Calculated properties

| formula | space group | case | method | distance from the W atom to its nearest neighbour, As (charge +2) [Å] | displacement of the W atom from the lattice site (charge +2) [Å] | distance from the W atom to its nearest neighbour, As (charge +1) [Å] | displacement of the W atom from the lattice site (charge +1) [Å] | distance from the W atom to its nearest neighbour, As (charge 0) [Å] | displacement of the W atom from the lattice site (charge 0) [Å] |
|---|---|---|---|---|---|---|---|---|---|
| indium aluminum arsenide InAl$_3$As$_4$ | P$\bar{4}$3m | W-for-Al substitution, alloy with ordered site occupancies | HSE06 | 2.43 | 0.02 | 2.47 | 0.01 | 2.51 | 0.02 |